Simulation summary

- Co₃Pd [P-3m1]: MEAM (force field) cell volume per atom 12.2 Å³/atom